{"compound": "amorphous InGaO_x (In/Ga = 1/1)", "system": "Ga atom (with a share of the trapped electrons; neighbours O at 1.82, 1.99, 2.01 and 2.09 Å; nearest metal Ga at 2.40 Å; 2.59 Å from the defect) at interstitial H (charge -1; as a hydroxyl; nearest metals Ga at 2.6 Å, In at 2.6 Å, In at 2.6 Å, Ga at 3.1 Å and In at 3.2 Å)", "method": "LAK on r²SCAN geometries", "remark": "such values missed their lab check; a learned potential made the glass; it may ionize in a larger cell; metals trap two of the electrons, and in HSE06 such forms are almost never as stable as charge +1; includes a lasting rearrangement of the glass", "quadrupole coupling C_Q of ⁷¹Ga [MHz]": -24.5, "field-gradient asymmetry η": 0.32}